We ran PBE on ScCuO2 (space group P3m1) (remark: doubtful) and found that its hole conductivity effective mass (directional harmonic mean) is 6.269 m₀. We ran PBE on NaLaSn2O6 (space group Amm2) (remark: doubtful) and found that its hole conductivity effective mass (directional harmonic mean) is 2.471 m₀.